DFT results

Formula; Symmetry; Case; Method; Result
Sr2GeO4 (strontium orthogermanate); Fddd; -; r²SCAN; static dielectric constant 8.4
LaMoO5; P21/c; conduction electrons; r2SCAN + SOC; "Seebeck coefficient at 300 K (doping 1e+18 per cm³) -662 μV/K; Seebeck coefficient at 300 K (doping 1e+19 per cm³) -464 μV/K; Seebeck coefficient at 300 K (doping 1e+20 per cm³) -266 μV/K; Seebeck coefficient at 300 K (doping 1e+21 per cm³) -79 μV/K"
SrYAgS3; C2/m; electrons; HSE06 + SOC; "Seebeck coefficient at 600 K (doping 1e+18 per cm³) -492 μV/K; Seebeck coefficient at 600 K (doping 1e+19 per cm³) -296 μV/K; Seebeck coefficient at 600 K (doping 1e+20 per cm³) -124 μV/K"
ZnBeTe2; P-4m2; calculated at 300 K; r2SCAN+rVV10; "lattice thermal conductivity (a) 23 W/(m K); lattice thermal conductivity (b) 23 W/(m K); lattice thermal conductivity (c) 19 W/(m K)"